Simulation summary

amorphous InGaZnO_x (In/Ga/Zn molar ratio 10/1/1), O atom (bonded to 4 In; 3.67 Å from the defect) at interstitial H (charge +1; as a hydroxyl; nearest metals Ga at 2.4 Å, In at 2.6 Å, In at 2.9 Å, In at 3.1 Å and In at 3.3 Å)
functional: r²SCAN
remark: such values missed their lab check; a learned potential made the glass; includes a lasting rearrangement of the glass
C_Q(¹⁷O): -2.92 MHz
electric-field-gradient (EFG) asymmetry η: 0.41

amorphous In-Ga-Zn oxide (In:Ga:Zn = 1:1:2), O atom (bonded to 4 Zn; 3.32 Å from the defect) at interstitial H (charge -1; as a hydroxyl; nearest metals Ga at 2.3 Å, Zn at 2.4 Å, Zn at 2.5 Å, Zn at 2.5 Å and In at 3.1 Å)
functional: r²SCAN
remark: such values missed their lab check; a learned potential made the glass; it may ionize in a larger cell; metals trap two of the electrons, and in HSE06 such forms are almost never as stable as charge +1; the sign means little, as η is near 1
C_Q(¹⁷O): 2.23 MHz
electric-field-gradient (EFG) asymmetry η: 0.93

low-density amorphous structure of InGaZnO₄ at 4.75 grams per cubic centimetre, O atom (bonded to 1 In, 1 Ga and 1 Zn at 1.84 to 2.18 Å), sample 5, generated by quenching, no defect introduced
functional: LAK on r2SCAN geometries
remark: such values missed their lab check; a learned potential made the glass
C_Q(¹⁷O): 4.04 MHz

amorphous InGaZnO_x (In/Ga/Zn molar ratio 1/1/4), O atom (bonded to 2 In and 1 Zn; 3.00 Å from the defect) at an O vacancy (charge +2; the missing O was bonded to 1 In and 3 Zn; nearest metals In at 2.0 Å, Zn at 2.4 Å, Zn at 2.4 Å, Zn at 2.5 Å and Zn at 3.1 Å)
functional: r²SCAN
remark: such values missed their lab check; a learned potential made the glass
C_Q(¹⁷O): 6.15 MHz
electric-field-gradient (EFG) asymmetry η: 0.59

amorphous InGaZnO_x (In/Ga/Zn molar ratio 1/3/2), O atom (bonded to 3 Ga and 1 Zn at 1.85 to 2.34 Å), sample 1, generated by quenching, no defect introduced
functional: r2SCAN with semicore states
remark: such values missed their lab check; a learned potential made the glass
C_Q(¹⁷O): -3.89 MHz

amorphous indium-gallium oxide (2:1 In:Ga), O atom (bonded to 3 In and 1 Ga; 3.30 Å from the defect) at interstitial H (charge -1; as a hydroxyl; nearest metals Ga at 2.4 Å, In at 2.6 Å, In at 2.6 Å, Ga at 2.8 Å and In at 2.9 Å)
functional: LAK on r2SCAN geometries
remark: such values missed their lab check; a learned potential made the glass; metals trap two of the electrons, and in HSE06 such forms are almost never as stable as charge +1
C_Q(¹⁷O): -2.72 MHz

amorphous InGaZnO_x (In/Ga/Zn molar ratio 3/1/2), O atom (bonded to 1 In and 2 Zn at 1.87 to 2.07 Å), sample 5, generated by quenching, no defect introduced
functional: r²SCAN
remark: such values missed their lab check; a learned potential made the glass
C_Q(¹⁷O): 4.82 MHz
electric-field-gradient (EFG) asymmetry η: 0.44

amorphous InGaZnO_x (In/Ga/Zn molar ratio 5/1/3), O atom (bonded to 4 In at 2.12 to 2.17 Å), sample 4, generated by quenching, no defect introduced
functional: r2SCAN with semicore states
remark: such values missed their lab check; a learned potential made the glass
C_Q(¹⁷O): -1.34 MHz

amorphous InGaZnO_x (In/Ga/Zn molar ratio 4/1/1), O atom (bonded to 4 In; 2.75 Å from the defect) at an O vacancy holding one H (charge +1; as H on metal; the missing O was bonded to 3 In and 1 Ga; nearest metals In at 2.1 Å, Ga at 2.2 Å, In at 2.3 Å, In at 2.7 Å and Zn at 3.0 Å)
functional: LAK on r2SCAN geometries
remark: such values missed their lab check; a learned potential made the glass
C_Q(¹⁷O): 2.95 MHz

amorphous indium-zinc oxide (5:1 In:Zn), O atom (bonded to 4 In; 3.48 Å from the defect) at interstitial H (charge -1; as a hydroxyl; nearest metals In at 2.5 Å, In at 2.6 Å, In at 2.6 Å, In at 2.7 Å and In at 3.0 Å)
functional: LAK on r2SCAN geometries
remark: such values missed their lab check; a learned potential made the glass; it may ionize in a larger cell; metals trap two of the electrons, and in HSE06 such forms are almost never as stable as charge +1; includes a lasting rearrangement of the glass
C_Q(¹⁷O): -1.68 MHz

amorphous gallium-zinc oxide (1:1 Ga:Zn), O atom (bonded to 4 Zn; 2.90 Å from the defect) at an O vacancy (charge 0; the missing O was bonded to 1 Ga and 3 Zn; nearest metals Ga at 1.6 Å, Zn at 1.8 Å, Zn at 2.5 Å, Zn at 2.7 Å and Ga at 3.6 Å)
functional: HSE06 on r2SCAN geometries
remark: such values missed their lab check; a learned potential made the glass
C_Q(¹⁷O): -3.13 MHz

amorphous In-Ga-Zn oxide (In:Ga:Zn = 5:1:6), O atom (bonded to 4 In; 2.54 Å from the defect) at interstitial H (charge -1; as H on metal; nearest metals In at 1.9 Å, In at 1.9 Å, In at 2.8 Å, Zn at 3.0 Å and Zn at 3.2 Å)
functional: LAK on r2SCAN geometries
remark: such values missed their lab check; a learned potential made the glass; usually not the lowest form at this charge
C_Q(¹⁷O): -2.43 MHz

amorphous InGaZnO_x (In/Ga/Zn molar ratio 2/1/1), O atom (bonded to 1 In, 1 Ga and 1 Zn; 3.27 Å from the defect) at interstitial H (charge -1; as H on metal; nearest metals Zn at 1.6 Å, Ga at 1.8 Å, In at 3.0 Å, In at 3.2 Å and Zn at 3.3 Å)
functional: HSE06 on r2SCAN geometries
remark: such values missed their lab check; a learned potential made the glass; usually not the lowest form at this charge
C_Q(¹⁷O): 5.01 MHz

amorphous InGaZnO_x (In/Ga/Zn molar ratio 2/1/3), O atom (bonded to 2 Ga and 1 Zn; to 1 In, 2 Ga and 1 Zn without the defect; 2.54 Å from the defect) at interstitial H (charge -1; as a hydroxyl; nearest metals Zn at 2.5 Å, Zn at 2.5 Å, Zn at 2.6 Å, In at 2.7 Å and In at 2.7 Å)
functional: HSE06 on r2SCAN geometries
remark: such values missed their lab check; a learned potential made the glass; metals trap two of the electrons, and in HSE06 such forms are almost never as stable as charge +1; includes a lasting rearrangement of the glass
C_Q(¹⁷O): 4.33 MHz

amorphous gallium-zinc oxide (1:2 Ga:Zn), O atom (bonded to 3 Ga; 2.86 Å from the defect) at an O vacancy (charge 0; the missing O was bonded to 2 Ga and 1 Zn; nearest metals Ga at 1.6 Å, Ga at 1.6 Å, Zn at 2.9 Å, Zn at 3.4 Å and Zn at 3.4 Å)
functional: r²SCAN
remark: such values missed their lab check; a learned potential made the glass; includes a lasting rearrangement of the glass
C_Q(¹⁷O): 5.08 MHz
electric-field-gradient (EFG) asymmetry η: 0.49

amorphous indium-zinc oxide (1:3 In:Zn), O atom (bonded to 1 In and 3 Zn; 2.98 Å from the defect) at an O vacancy (charge 0; the missing O was bonded to 1 In and 3 Zn; nearest metals Zn at 1.7 Å, Zn at 1.9 Å, In at 2.2 Å, Zn at 2.4 Å and Zn at 3.1 Å)
functional: r²SCAN
remark: such values missed their lab check; a learned potential made the glass; it may ionize in a larger cell; the sign means little, as η is near 1
C_Q(¹⁷O): -1.55 MHz
electric-field-gradient (EFG) asymmetry η: 1

amorphous indium-gallium oxide (1:5 In:Ga), O atom (bonded to 3 Ga; 3.59 Å from the defect) at interstitial H (charge -1; as H on metal; nearest metals Ga at 1.6 Å, In at 2.5 Å, Ga at 3.0 Å, Ga at 3.2 Å and Ga at 3.5 Å)
functional: HSE06 on r2SCAN geometries
remark: such values missed their lab check; a learned potential made the glass; usually not the lowest form at this charge
C_Q(¹⁷O): 5.30 MHz

amorphous indium-gallium oxide (1:1 In:Ga), O atom (bonded to 3 In and 1 Ga; 3.72 Å from the defect) at interstitial H (charge -1; as H on metal; nearest metals Ga at 1.7 Å, In at 2.0 Å, Ga at 3.3 Å, In at 3.3 Å and In at 3.4 Å)
functional: HSE06 on r2SCAN geometries
remark: such values missed their lab check; a learned potential made the glass; usually not the lowest form at this charge
C_Q(¹⁷O): -1.46 MHz

amorphous indium-zinc oxide (1:2 In:Zn), O atom (bonded to 1 In and 3 Zn; 3.58 Å from the defect) at interstitial H (charge +1; as a hydroxyl; nearest metals Zn at 2.5 Å, Zn at 2.6 Å, In at 2.6 Å, In at 2.6 Å and Zn at 2.8 Å)
functional: HSE06 on r2SCAN geometries
remark: such values missed their lab check; a learned potential made the glass
C_Q(¹⁷O): 1.99 MHz

amorphous indium-zinc oxide (1:5 In:Zn), O atom (bonded to 1 In and 3 Zn; 2.85 Å from the defect) at an O vacancy (charge 0; the missing O was bonded to 4 Zn; nearest metals Zn at 1.5 Å, Zn at 1.8 Å, Zn at 2.0 Å, Zn at 2.4 Å and Zn at 3.2 Å)
functional: LAK on r2SCAN geometries
remark: such values missed their lab check; a learned potential made the glass
C_Q(¹⁷O): 2.40 MHz

amorphous In-Ga-Zn oxide (In:Ga:Zn = 1:3:6), O atom (bonded to 1 In, 1 Ga and 2 Zn; 2.93 Å from the defect) at an O vacancy (charge +2; the missing O was bonded to 1 In, 2 Ga and 1 Zn; nearest metals Zn at 2.3 Å, In at 2.6 Å, Ga at 2.8 Å, Ga at 2.9 Å and Ga at 3.1 Å)
functional: LAK on r2SCAN geometries
remark: such values missed their lab check; a learned potential made the glass
C_Q(¹⁷O): 1.86 MHz

amorphous In₂O₃, O atom (bonded to 3 In at 2.10 to 2.19 Å), sample 2, generated by quenching, no defect introduced
functional: r2SCAN with semicore states
remark: such values missed their lab check; a learned potential made the glass
C_Q(¹⁷O): 4.01 MHz

amorphous indium-zinc oxide (1:1 In:Zn), O atom (bonded to 2 In and 2 Zn; to 2 In and 3 Zn without the defect; 3.38 Å from the defect) at an O vacancy (charge +2; the missing O was bonded to 1 In and 3 Zn; nearest metals Zn at 2.0 Å, Zn at 2.2 Å, Zn at 2.5 Å, In at 2.6 Å and Zn at 3.4 Å)
functional: HSE06 on r2SCAN geometries
remark: such values missed their lab check; a learned potential made the glass
C_Q(¹⁷O): -2.03 MHz

amorphous Ga₂O₃, O atom (bonded to 3 Ga at 1.82 to 1.87 Å), sample 1, generated by quenching, no defect introduced
functional: r²SCAN
remark: such values missed their lab check; a learned potential made the glass
C_Q(¹⁷O): 4.92 MHz
electric-field-gradient (EFG) asymmetry η: 0.13